Calculated properties

With ωB97X-D3(BJ), we obtain for the gas-phase protolysis Ru(EtCp)(dmpd) + CH3OH → Ru(CH3O)(EtCp) + Hdmpd (Hdmpd: 2,4-dimethyl-1,3-pentadiene, dmpd: 2,4-dimethylpentadienyl) a ΔS_r(T = 298 K, P = 1 bar) of 67.2 J/(mol K) and a zero-point energy difference (products minus reactants) of -5.3 kJ mol⁻¹.
With ωB97X-D3(BJ), we obtain for the abstraction HfF4(g) + H(g) → HfF3(g) + HF(g) a ΔS_r(T = 298 K, P = 1 bar) of 51.0 J/(mol K) and a zero-point energy difference (products minus reactants) of 17.3 kJ mol⁻¹.
With ωB97X-D3(BJ), we obtain for the oxidative addition reaction IrCl(CO)3 + SiH4 → IrH(SiH3)Cl(CO)3 in the gas phase a ΔS_r(T = 298 K, P = 1 bar) of -138.3 J/(mol K) and a zero-point energy difference (products minus reactants) of 8.8 kJ mol⁻¹.
Calculations on the gas-phase protolysis MoCp(CO)2(NO) + CH3OH → Mo(CH3O)(CO)2(NO) + CpH with ωB97X-D3(BJ) yield a ΔS_r(T = 298 K, P = 1 bar) of 19.6 J/(mol K) and a zero-point energy difference (products minus reactants) of -4.5 kJ mol⁻¹.
Calculations on the gas-phase silylation Si(OCH3)4 + SiH4 → CH3OSi(OCH3)(SiH3)OCH3 + CH3OH with ωB97X-D3(BJ) yield a ΔS_r(T = 298 K, P = 1 bar) of 43.9 J/(mol K) and a zero-point energy difference (products minus reactants) of 5.0 kJ mol⁻¹.
With ωB97X-D3(BJ), we obtain for the silylation channel of the gas-phase Co(CH2CHCH2)(CO)3 + SiH4 reaction leading to Co(SiH3)(CO)3 + CH3CHCH2 a ΔS_r(T = 298 K, P = 1 bar) of 57.9 J/(mol K) and a zero-point energy difference (products minus reactants) of 4.2 kJ mol⁻¹.
With ωB97X-D3(BJ), we obtain for the gas-phase oxygen transfer MoCp2 + N2O → MoOCp2 + N2 a ΔS_r(T = 298 K, P = 1 bar) of -16.3 J/(mol K) and a zero-point energy difference (products minus reactants) of 0.2 kJ mol⁻¹.
With ωB97X-D3(BJ), we obtain for the gas-phase protolysis ScBr3 + HCOOH → Sc(HCOO)Br2 + HBr a ΔS_r(T = 298 K, P = 1 bar) of -21.9 J/(mol K) and a zero-point energy difference (products minus reactants) of -11.9 kJ mol⁻¹.